According to DFT-HSE06, a (001)-oriented Sn2Nb2O7 surface in C2/m, no. 12 (terminated by a half layer of Sn over O, from the bulk band edges) has a conduction band minimum below the vacuum level of 2.57 eV.
According to DFT-r2SCAN, a (10-10)-oriented Zr2N2S surface in P63/mmc, no. 194 (terminated by a half layer of S over ZrN) has a direction-averaged surface stress (tensile positive) of 2.0 N/m.